Simulation summary

We ran GGA-PBEsol on the (110) surface of Mg4TiPt5 (P4/mmm) (4.1 Å film) and found that its workfunction is 4.14 eV.
We ran GGA-PBEsol on Y-site Er (next to 1 Ga and 7 Zn) in rhombohedral GaY4Zn3 (R-3m) (with 25% erbium) and found that its lattice parameter along the a axis is 4.974 Å, its cell parameter along the c axis is 24.44 Å, its mean distance between the dopant and its 8 nearest neighbours is 3.049 Å and its ΔV_atom/V_atom is -0.376 %.
We ran GGA-PBEsol on Zn-site Cd (next to 2 Ge and 1 Zn) in orthorhombic GeLa2Zn3 (Pmm2) (1 out of 12) and found that its DOS within ~0.4 eV of E_F is 0.830 states/eV per atom.
When orthorhombic Mg2N3Ta(100) surface (Cmc2_1) (5.1 Å thick film) is calculated with optB86b-vdW, the theoretical energy band gap is 2.23 eV.
We ran r2SCAN+D3(BJ)-ATM+SOC on monoclinic As2Au4Ba (C2/m) (remark: doubtful: it includes the strain energy of another functional's geometry) and found that its E_f is -0.37 eV atom⁻¹.
We ran HSE06 hybrid DFT on tetragonal Ru5TaTi4 (P4/mmm) and found that its theoretical energy band gap is 0.00 eV.
When rhombohedral Si4Ti6Zr (R-3m) is calculated with DFT-LDA (remark: doubtful: it includes the strain energy of another functional's geometry), the E_f is -0.70 eV atom⁻¹.
We ran GGA-PBEsol on HfRhNiSn (F-43m) and found that its E_f is -0.63 eV atom⁻¹.
We ran GGA-PBEsol on tetragonal Cu4MnSc5(110) surface (P4/mmm) (6.7 Å thick film) and found that its workfunction is 3.59 eV.
We ran AM05 on tetragonal Cu4MgTi (P4/mmm) and found that its DOS within ~0.4 eV of E_F is 0.590 states/eV per atom, its spin polarization P close to the Fermi level is 3.39 % and its largest on-site spin moment is 0.157 Bohr magnetons.
When orthorhombic Al2AuTi3 (Cmmm) is calculated with SCAN+rVV10 (remark: doubtful: it includes the strain energy of another functional's geometry), the E_f is -0.58 eV atom⁻¹.
We ran GGA-PBEsol on a neutral In vacancy (site 1 of 2) in ScInGaN3 (C2) (36-atom cell, from the pure elements) (remark: doubtful) and found that its energy of formation is 4.57 eV.
When Cu substituting for Al (next to 3 C) in Al6C3N2 (R-3m) (16.7% Cu) is calculated with HSE06 hybrid DFT, the theoretical highest occupied to lowest unoccupied eigenvalue gap is 0.000 eV.
We ran r2SCAN meta-GGA on monoclinic GeMg2O8Sn2 (C2) and found that its E_mix (ref. Mg2Ge3O8 and Mg2Sn3O8, both C2/m) is 18.57 meV atom⁻¹.
When monoclinic As5PSc6(010) surface (C2/m) (5.7 Å thick film) is calculated with SG4 (remark: doubtful: it includes the strain energy of another functional's geometry), the surface energy σ is 1.58 J m⁻².
We ran GGA-PBEsol on monoclinic ordered Zr0.8Ti0.2C (C2/m) and found that its DOS within ~0.4 eV of E_F is 0.169 states/eV per atom.
We ran r2SCAN meta-GGA on monoclinic Al3BGa2Sb6 (Cm) and found that its calculated density is 4.870 g/cc, its average nearest-neighbor distance ⟨d_NN⟩ is 2.541 Å, its lattice parameter along the a axis is 22.10 Å, its unit-cell edge length b is 4.250 Å, its cell parameter along the c axis is 7.395 Å and its β (conventional cell) is 109.2 deg.
We ran GGA-PBEsol on BaCaFeN2 (C2/m) (remark: not the ground state) and found that its volume per atom is 18.5 Å3/atom.
When orthorhombic ordered LaPd2Zn0.5Hg1.5 (C222) is calculated with BEEF-vdW, the volume per atom is 23.0 Å3/atom.
We ran r2SCAN meta-GGA on Ta-site Nb in orthorhombic FO2Ta (Imma) (1 out of 8) (remark: doubtful) and found that its substitutional energy is 0.73 eV.
We ran r2SCAN meta-GGA on a neutral missing B atom (3-fold site) in monoclinic B3V (C2/m) (supercell size: 24 atoms) and found that its DOS within ~0.4 eV of E_F is 0.266 states/eV per atom.
We ran HSE06 hybrid DFT on P substituting for Se (site 2 of 6) in a sheet of ScBi2SbSe6 (1 in 24) (remark: doubtful) and found that its net μ_spin per cell is 0.500 Bohr magnetons and its largest on-site spin moment is 0.071 Bohr magnetons.
We ran HISS on a neutral missing Ba atom in tetragonal Au2BaGeSn (P4/nmm) (supercell size: 30 atoms) and found that its DOS within ~0.4 eV of E_F is 0.388 states/eV per atom.
We ran GGA-PBEsol on trigonal Ba2MgSn6(11-20) surface (P-3m1) (6.9 Å thick film) and found that its DOS within ~0.2 eV of E_F is 0.628 states/eV per atom.
When a neutral missing Mg atom (site 5 of 5) in hexagonal Mg15Sc (P-6m2) (in the scandium-rich limit, using a cell of 48 atoms) is calculated with DFT-LDA (remark: doubtful: it includes the strain energy of another functional's geometry), the energy of formation is 1.00 eV.
When the (100) surface of NbMo (P4/nmm) (4.5 Å film) is calculated with vdW-DF3-opt2 (remark: doubtful: it includes the strain energy of another functional's geometry), the surface energy σ is 2.78 J m⁻².
When rhombohedral GaNTi2(11-20) surface (R3m) (8.9 Å thick film) is calculated with HISS, the theoretical energy band gap is 0.00 eV.
We ran r2SCAN+rVV10 on tetragonal Cr4Mo(100) surface (I4/m) (9.7 Å thick film) and found that its workfunction is 4.44 eV.
When hexagonal CoGe2In3Sc3(10-10) surface (P-62m) (18.2 Å thick film) is calculated with HSE06 hybrid DFT, the theoretical energy band gap is 0.00 eV.
When a (100) surface slab of PScSr (with a thickness of about 10 Å, orientation given in the ordered crystal's own axes) is calculated with r2SCAN meta-GGA, the DOS within ~0.2 eV of E_F is 0.704 states/eV per atom.
When a neutral missing Br atom in hexagonal BrCl2Rb (P6_3/mmc) (supercell size: 32 atoms) is calculated with r2SCAN meta-GGA, the average outward displacement of the defect's nearest neighbors is 0.080 Å and the maximum change in position of a host atom is 0.139 Å.
We ran r2SCAN+rVV10 on hexagonal CrIr6Ti (P-6m2) and found that its DOS within ~0.4 eV of E_F is 0.552 states/eV per atom.